{"compound": "SrPd4Si2", "space_group": "P4_2/mnm", "system": "neutral Sr interstitial (Sr_i), 28-atom cell, μ_i = μ_i(pure element)", "method": "PBEsol", "remark": "doubtful: the cell, or its vacuum, may be too small for this result", "E_form [eV]": 3.26}
{"compound": "Sr3Pd4Sb4", "space_group": "Immm", "system": "neutral Sr interstitial, 33-atom cell, from the pure elements", "method": "r2SCAN+SOC", "remark": "doubtful: it includes the strain energy of another functional's geometry", "E_form [eV]": 1.18}
{"compound": "InAl3P3Sb", "space_group": "R3m", "system": "neutral In vacancy (VIn), 32-atom cell, μ_i = μ_i(pure element)", "method": "r²SCAN", "E_form [eV]": 4.03}
{"compound": "BaSrZnAs2", "space_group": "Cmc2_1", "system": "neutral Sr on the Ba site (SrBa), 30-atom cell, μ_i = μ_i(pure element)", "method": "HSE06", "remark": "doubtful: it includes the strain energy of another functional's geometry", "E_form [eV]": 0.17}
{"compound": "Ta3Ni2", "space_group": "I4/mmm", "system": "neutral Ta vacancy (VTa) (14-fold site), tantalum-rich, 25 atoms/cell", "method": "LDA", "remark": "doubtful: it includes the strain energy of another functional's geometry", "E_form [eV]": 3.37}
{"compound": "Sr2Mg5Si3", "space_group": "P4mm", "system": "neutral interstitial H (H_i), 30-atom cell, μ_i = μ_i(pure element)", "method": "r²SCAN", "E_form [eV]": -0.31}
{"compound": "Ga3Al3NAs5", "space_group": "Pm", "system": "neutral Ga on the Al site (GaAl) (next to 1 N), 24-atom cell, μ_i = μ_i(pure element)", "method": "PET-OMAD-S (machine-learned potential)", "E_form [eV]": 0.59}
{"compound": "Au4AgCu2", "space_group": "Pbam", "system": "neutral Cu on the Ag site (CuAg), 28-atom cell, μ_i = μ_i(pure element)", "method": "HSE06", "remark": "doubtful: it includes the strain energy of another functional's geometry", "E_form [eV]": 0.06}
{"compound": "TaW3Se5Te3", "space_group": "P3m1", "system": "neutral Se vacancy (VSe) (site 2 of 5), 48-atom cell, μ_i = μ_i(pure element)", "method": "r²SCAN", "remark": "doubtful: it includes the strain energy of another functional's geometry", "E_form [eV]": 3.62}
{"compound": "RuBr3", "space_group": "P6_3/mcm", "system": "neutral interstitial Cu (Cu_i), ruthenium-rich, 24 atoms/cell", "method": "rVV10", "E_form [eV]": 0.29}
{"compound": "NbMo2Se4Te2", "system": "neutral Mo vacancy (next to 6 Se) in a sheet, 27-atom cell, from the pure elements", "method": "WC", "remark": "doubtful: it includes the strain energy of another functional's geometry", "E_form [eV]": 4.38}
{"compound": "In5Ga2AsSb6", "space_group": "Cm", "system": "neutral Ga vacancy (next to 1 As and 3 Sb), 42-atom cell, from the pure elements", "method": "HSE06", "remark": "doubtful: it includes the strain energy of another functional's geometry", "E_form [eV]": 3.29}